Computed values

Task: estimate the r2SCAN0 result for Mg1 O2 Sn1 (Pmm2) (67% unlike-species pairs, Pmm2 ordering) (remark: doubtful: it includes the strain energy of another functional's geometry).
Answer: energy relative to the ordered Imma structure 15.94 meV atom⁻¹